Q: What does HSE06 hybrid DFT give for Al3B3As4Sb2 (P3m1) (-0.75% biaxial strain in the (0001) plane)?
A: The calculated band-gap energy is 0.00 eV.

Q: What does DFT-LDA give for orthorhombic NbCr$_3$ (Immm)?
A: The calculated band-gap energy is 0.00 eV.

Task: estimate the DSH result for orthorhombic HfZr$_2$GeO$_8$ (Cmm2).
Answer: calculated band-gap energy 5.21 eV

Task: estimate the DFT (PBEsol) result for rhombohedral Ca$_2$SeTe (R$\bar{3}$m).
Answer: calculated band-gap energy 1.35 eV

Task: estimate the DD-r2SCANH result for zinc-blende GaN (F$\bar{4}$3m).
Answer: calculated band-gap energy 3.48 eV
In experiments on it, the band gap is 3.3 eV (cubic).

Q: What does HSE06 hybrid DFT give for monoclinic Tl$_2$TiBr$_6$ (C2/m)?
A: The calculated band-gap energy is 2.55 eV.

Q: What does Hartree-Fock give for tetragonal Tl$_2$PtBr$_4$Cl$_2$ (I4/mmm)?
A: The calculated band-gap energy is 7.86 eV.

Task: estimate the DFT (PBEsol) result for monoclinic ScAgSe$_2$ (P2/m).
Answer: calculated band-gap energy 0.81 eV

Task: estimate the HSE06 hybrid DFT result for tetragonal LaNiSiN (P4/nmm).
Answer: calculated band-gap energy 0.00 eV

Task: estimate the DFT (PBEsol) result for orthorhombic AlB$_2$P$_2$As (Imm2) (+0.5% biaxial strain in the (100) plane) (remark: doubtful: the gap is so narrow that the bands may be crossed or inverted).
Answer: calculated band-gap energy 0.06 eV

Q: What does HSE06 hybrid DFT give for orthorhombic Ga$_3$AlAsP$_3$ (Pmm2)?
A: The calculated band-gap energy is 2.08 eV.

Q: What does DFT-LDA give for AgHgPSe4 (Pc)?
A: The calculated band-gap energy is 0.72 eV.

Q: What does rev-vdW-DF2 give for In2Ga2S3Se (R3m) (-1% biaxial strain in the (0001) plane)?
A: The calculated band-gap energy is 0.93 eV.

Task: estimate the GW (G0W0 from PBEsol) result for cubic TiTa$_2$Ru (F$\bar{4}$3m) (at 9 GPa).
Answer: calculated band-gap energy 0.00 eV

Task: estimate the RS-DDH result for orthorhombic BeZn$_3$S$_2$Se$_2$ (Amm2).
Answer: calculated band-gap energy 3.36 eV

Task: estimate the HSE06 hybrid DFT result for rhombohedral RbScC$_2$O$_6$ (R$\bar{3}$).
Answer: calculated band-gap energy 5.42 eV

Task: estimate the HSE06+D3(BJ) result for orthorhombic Y$_4$Se$_3$SCl$_4$ (Fmm2) (+1.5% shear strain between [100] and [001]).
Answer: calculated band-gap energy 3.30 eV

Q: What does DFT (PBEsol) give for orthorhombic Ti$_4$NiPd (Cmmm) (on the lattice of Ti4PdAu)?
A: The calculated band-gap energy is 0.00 eV.

Q: What does HSE06 hybrid DFT give for monoclinic Na$_2$Li$_2$SnO$_4$ (C2/m) (+3% uniaxial strain along [100])?
A: The calculated band-gap energy is 3.78 eV.

Task: estimate the HSE06 hybrid DFT result for tetragonal YTeI (P4/nmm).
Answer: calculated band-gap energy 1.48 eV

Task: estimate the HSE12 result for orthorhombic RuCu (Pmma).
Answer: calculated band-gap energy 0.00 eV

Task: estimate the rVV10 result for rhombohedral GeBi$_2$S$_2$Te$_2$ (R3m) (remark: doubtful: so small a gap may close between the k-points).
Answer: calculated band-gap energy 0.09 eV

Task: estimate the SCAN result for BeZnTe2 (P-4m2) (-0.75% uniaxial strain along [001]).
Answer: calculated band-gap energy 2.02 eV

Task: estimate the HSEsol result for monoclinic CrAs$_2$ (C2/m).
Answer: calculated band-gap energy 0.00 eV

Q: What does HSE06 hybrid DFT give for cubic MgRuAgSi (F$\bar{4}$3m)?
A: The calculated band-gap energy is 0.00 eV.

Q: What does HSE06 hybrid DFT give for rhombohedral CdInPSe (R3m)?
A: The calculated band-gap energy is 1.34 eV.

Task: estimate the HSEsol result for orthorhombic Hg$_4$Se$_3$S (Amm2) (at 4 GPa).
Answer: calculated band-gap energy 0.20 eV

Q: What does HSE06 hybrid DFT give for trigonal CaAu$_2$AgZn$_2$ (P$\bar{3}$m1)?
A: The calculated band-gap energy is 0.00 eV.

Task: estimate the DFT (PBEsol) result for monoclinic Sn$_3$Si$_5$GeC$_3$ (Cm) (+3% biaxial strain in the (001) plane, other dimensions held).
Answer: calculated band-gap energy 0.00 eV

Q: What does HSE06 hybrid DFT give for trigonal ZnS (P3m1) (+2.4% biaxial strain in the (0001) plane)?
A: The calculated band-gap energy is 3.17 eV.
As measured, unstrained ZnS (phase not stated) has a band gap of 3.68 eV (300 K, direct).

Q: What does HSE06 hybrid DFT give for orthorhombic Cs$_3$RbC$_4$N$_4$ (Fmm2)?
A: The calculated band-gap energy is 6.55 eV.

Task: estimate the DFT (PBEsol) result for ZrPbO4 (I-4m2).
Answer: calculated band-gap energy 1.62 eV